Computed values

monoclinic Ga$_{2}$Mn$_{2}$Y$_{2}$C in C2/m was studied in DFT-PBEsol, where its electronic density of states near the Fermi level (within about 0.2 eV) equals 0.598 states/eV per atom, its spin polarisation near the Fermi level equals 6.95 % and its largest local spin magnetic moment μ$_{spin}$ equals 0.599 Bohr magnetons.
Within DFT-HSE06, tetragonal ordered Hf$_{0.25}$Zr$_{0.25}$Ti$_{0.5}$O$_{2}$ in P$\bar{4}$2m is found to have a calculated band gap of 4.00 eV.
A sheet of Sb4SSeTe4 (-2% uniaxial strain along a shortest lattice vector) was studied in HSE06@PBE (remark: doubtful), where its conduction band minimum below the vacuum level equals 3.86 eV.
NbMnRhAl in F-43m was studied in DFT-HSE06, where its calculated band gap equals 0.80 eV.
YSeCl in Pmmn (on the lattice of YSCl) was studied in r2SCAN+D3(BJ), where its CBM effective mass equals 0.63 mₑ.
Within SevenNet-0 (machine-learned potential), monoclinic Bi$_{2}$Sr$_{2}$O$_{7}$ in C2/m is found to have an incompressibility of 55 GPa.
monoclinic Pb$_{3}$Ge$_{5}$Se$_{2}$Te$_{6}$ in Cm (+1% uniaxial strain along [100]) was studied in DFT-r2SCAN, where its average volume per atom equals 30.0 A^3/atom.
scheelite-type ScVO4 in I41/a (+1% biaxial strain in the (001) plane) was studied in DFT-PBEsol, where its ΔE vs. the undeformed cell equals 2.013 meV/atom and its mean biaxial stress (tension positive) equals 3.245 GPa.
Within DFT-PBEsol, triclinic ordered In$_{0.5}$Al$_{0.25}$Ga$_{0.25}$P$_{0.5}$As$_{0.5}$ in P1 is found to have a configurational energy (P2 ordering taken as zero) of 5.606 meV/atom.
tetragonal Ni$_{2}$LaGeSb in P4/nmm was studied in PET-OMat-S (machine-learned potential), where its ΔE$_{f}$ equals -0.73 eV atom⁻¹.
Mg2Pd6B in Fm-3m was studied in DFT-HSE06, where its electronic density of states near the Fermi level (within about 0.2 eV) equals 0.172 states/eV per atom.
MoSi2-type AlAu$_{2}$ was studied in sX-LDA, where its calculated band gap equals 0.00 eV. In the lab, AlAu2 (phase not stated) shows a band gap of 0 eV (metallic, no gap).
trigonal MgRaPH in P3m1 was studied in DFT-r2SCAN, where its CBM effective mass equals 0.38 mₑ.
Within PET-OMat-S (machine-learned potential), cubic PdCr$_{3}$ in Pm$\bar{3}$n (on the lattice of V3Pd) is found to have an incompressibility of 117 GPa.
cubic VTe$_{2}$ in Pa$\bar{3}$ was studied in r2SCAN+rVV10, where its magnetization M equals 1.00 μB per atom.
Within DFT-PBEsol, tetragonal Mn$_{3}$CrMo$_{4}$ in P4/mmm (remark: doubtful) is found to have a magnetization M of 0.02 μB per atom.
Within optB88-vdW, tetragonal AuCoTi$_{2}$ in P4/mmm is found to have an electronic density of states near the Fermi level (within about 0.2 eV) of 1.269 states/eV per atom, a Fermi velocity averaged over the Fermi surface of 2.515 10⁵ m/s, a spin polarisation near the Fermi level of 16.59 % and a largest local spin magnetic moment μ$_{spin}$ of 0.584 Bohr magnetons.
tetragonal Ru$_{8}$Ge in I4/mmm was studied in DFT-r2SCAN, where its electronic density of states near the Fermi level (within about 0.2 eV) equals 0.836 states/eV per atom.
hexagonal Co$_{3}$V in P6$_{3}$/mmc (+1.5% biaxial strain in the (0001) plane) was studied in HISS, where its calculated band gap equals 0.00 eV.
FeCo3Pt3 in R3m was studied in PBEsol+DMFT, where its highest long-lived on-site d-electron moment in the paramagnetic (PM) phase equals 2.339 Bohr magnetons and its maximum instantaneous local moment of a d shell equals 2.671 Bohr magnetons.
Within DFT (LDA), tetragonal Pd$_{5}$PtAs in P4/mmm is found to have an average volume per atom of 15.0 A^3/atom.
ScCsH2P2O8 in P2_1/c, no. 14 (+1.5% uniaxial strain along [100]) was studied in HSEsol+SOC (remark: doubtful), where its harmonic average of the effective mass of holes over crystal directions equals 3.077 mₑ.
rhombohedral Au$_{3}$Rb$_{2}$CsSb$_{2}$ in R$\bar{3}$m was studied in DFT-r2SCAN (remark: doubtful), where its CBM effective mass equals 0.34 mₑ.
Within PET-OMAD-S (machine-learned potential), rhombohedral V$_{6}$C$_{3}$P in R3 is found to have a lowest zone-centre optic mode frequency (negative when imaginary) of 148.1 cm⁻¹.